- pristine rhodium (111) substrate, surface Rh atom (bonded to 9 Rh, and to C of the adsorbate; 0.1 Å above the adsorbate-free surface's top heavy atom; one of 2 alike) beside intact adsorbed C2H2, coverage 1.01 per nm²: r2SCAN on r2SCAN+rVV10 geometries ground-state QTAIM charge of Rh 0.07 e, Q_Bader of Rh (final state, incl. core-hole charge) -0.07 e